Computed values

- GaAs, doped with 10^16 cm⁻³ Zn, grown at 850 °C with anion share 0.45: r2SCAN log10 of the holes per cm³ 16.01, acceptor level 0.0222 eV, supersaturation -1.68 eV
- GaAs:Zn (N_Zn = 10^18.7 cm⁻³, T<sub>growth</sub> = 800 °C, anion share = 0.3): HSE (33% exact exchange) defect energies with PBEsol corrections in mass action log10 of the holes per cm³ 18.70